formula & space group & system & functional & remark & defect formation energy [eV] \\
\hline
ordered Mg$_{0.75}$Zn$_{0.25}$Cu$_2$ & Cm & neutral Cu vacancy (site 2 of 6), 36-atom supercell, elemental reference states & HSE06 & doubtful: it includes the strain energy of another functional's geometry & 0.90 \\
Ni12P5 & P-1 & neutral P interstitial, 34-atom cell, P-rich & mBEEF & doubtful: it includes the strain energy of another functional's geometry & 2.25 \\
HSbS$_2$ & P-1 & neutral Sb-on-S antisite defect (next to 1 H), 32-atom supercell, elemental reference states & rVV10 & - & 1.97 \\
TaMoS3Se & R3m & neutral Se vacancy, 24-atom cell, from the pure elements & vdW-DF-C09 & doubtful: it includes the strain energy of another functional's geometry & 3.23 \\
CrPd$_{14}$Te & P4/mmm & neutral Pd vacancy (site 3 of 5), 32-atom supercell, elemental reference states & r2SCAN & - & 1.49 \\
MgY$_2$Ga$_2$ & P4/mbm & neutral Mg vacancy, 30-atom supercell, elemental reference states & r2SCAN & - & 2.09 \\
Rh$_3$NiAl$_6$ & P3m1 & neutral Rh vacancy (site 2 of 3), 30-atom supercell, elemental reference states & r2SCAN & - & 2.36 \\
ordered Rb$_{0.5}$K$_{0.5}$SrI$_3$ & R3 & neutral Sr vacancy (site 2 of 2), 30-atom supercell, elemental reference states & PBEsol & - & 7.09 \\